formula	symmetry	case	functional	remark	ionization energy [eV]
MoO3Y	Pnma, No. 62	(100) surface plane, 8.8 Å thin film	r2SCAN	not the ground state	3.43
Li2PtH6	Fm-3m	(111) surface, 7.6 Å film	WC	-	6.36
InAlS2Se	Cmc21	sheet, 1 layer	rev-vdW-DF2	-	6.83
Bi2Ti2O7	C2/m	(110) surface, 11.2 Å film	PBEsol	-	6.16